When orthorhombic NiOsO4 [Cmmm] is calculated with r²SCAN, the largest local moment is 1.43 μB, the saturation magnetisation μ_0M_s is 0.18 T, the absolute spin polarisation at the Fermi level is 32 % and the FM stabilisation energy against the most favourable competing order is 28 meV per magnetic atom.
We ran r²SCAN on Yb3TlH [Pm-3m] and found that its elastic shear modulus is 28.2 GPa and its elastic modulus is 69 GPa.
When tetragonal SrTa2O6 [P4/mmm] is calculated with r²SCAN, the E_f is -3.25 eV atom⁻¹.
We ran HSE06+D3 on trigonal BiGaTe2Se [P3m1] and found that its V/N is 29.9 Å3/atom.